Calculated properties

Sc2ZrO5 (space group #2); r2SCAN meta-GGA; average volume per atom 11.8 Å^3/atom
La3YO6 (space group #164); HSE06 hybrid DFT; calculated energy band gap 4.99 eV
Sc10Ti13N27 (space group #12); GGA-PBEsol; shear modulus 138 GPa; E 336 GPa
CrP2N5 (space group #1); r²SCAN+rVV10 (remark: the magnetic order is undecided); magnetization M 0.38 Bohr magnetons per atom
Sc4Mg3Ag3 (space group #65); r2SCAN meta-GGA; E_f -0.14 eV per atom
Cu3PdO4 (space group #69); r²SCAN+U; largest atomic magnetic moment 0.67 μ_B; μ0M 0.00 T; energy of the lowest non-ferromagnetic order relative to the ferromagnetic state -24 meV per magnetic atom
ScV2Pd4Sb4 (space group I-42m), (100) surface; r2SCAN meta-GGA; workfunction 4.40 eV
LaAl2PBr6 (space group P2/c); r²SCAN+rVV10; density 3.59 g/cc; cohesive energy Ec 3.88 eV per atom